{"formula": "AuCu3-type LaPd3", "case": "(111) face, thickness t = 9.6 Å", "xc": "PBEsol", "work function [eV]": 3.63}
{"formula": "CrN", "sg": "P-6m2", "case": "(11-20) surface, 5.3 Å film", "xc": "PBE", "remark": "doubtful", "work function [eV]": 4.55}
{"formula": "YCI", "case": "Sc_Y defect in a sheet, 1/8 substitution", "xc": "PBE", "remark": "doubtful", "work function [eV]": 4.42}
{"formula": "B2 YAu", "case": "(110) face, thickness t = 5.1 Å", "xc": "PBE", "work function [eV]": 3.30}
{"formula": "L12 NbZn3", "sg": "Pm-3m", "case": "(111) surface, 6.8 Å film", "xc": "PBEsol", "work function [eV]": 4.18}
{"formula": "Ge3C", "sg": "P3m1", "case": "(11-20) face, thickness t = 7.1 Å", "xc": "LDA", "work function [eV]": 4.57}
{"formula": "B27 TiSi", "case": "(100) face, thickness t = 12.9 Å", "xc": "PBEsol", "work function [eV]": 2.98}
{"formula": "VSi2", "case": "thin film exposing the (001) face, approximately 10 Å thick, with Ta on the outermost V sites", "xc": "SCAN", "work function [eV]": 3.90}
{"formula": "Ta2VC3", "sg": "I4/mmm", "case": "(110) face, thickness t = 4.4 Å", "xc": "LDA", "work function [eV]": 3.71}
{"formula": "MoP2", "sg": "Cmc21", "case": "(010) face, thickness t = 11.1 Å", "xc": "PBEsol", "work function [eV]": 4.84}
{"formula": "Pt2Si", "sg": "I4/mmm", "case": "(101) surface, 9.8 Å film", "xc": "PBE", "work function [eV]": 4.95, "measured": "Pt2Si (I4/mmm): work function 5.6 eV (approximate mid-value of reported values)"}
{"formula": "FeCo2Ni2", "case": "thin film exposing the (100) face, thickness ≈ 11 Å, indices referred to the ordered cell, Cu substituted for the outermost Co", "xc": "PBEsol", "work function [eV]": 4.89}
{"formula": "MgZrRuIn", "sg": "P4mm", "case": "(110) face, thickness t = 11.6 Å", "xc": "MS2", "work function [eV]": 4.16}
{"formula": "theta-TaN", "sg": "P-6m2", "case": "(11-20) face, thickness t = 13.2 Å", "xc": "LDA", "work function [eV]": 4.69, "measured": "TaN (phase not stated): work function 4.3 eV (film, approximate, gate metal)"}
{"formula": "CdI2-type FeBr2", "case": "2D slab, N = 2 layers", "xc": "rev-vdW-DF2", "work function [eV]": 5.42}
{"formula": "ordered W0.5Mo0.5N", "sg": "P3m1", "case": "(11-20) face, thickness t = 4.4 Å", "xc": "PBE", "work function [eV]": 3.45}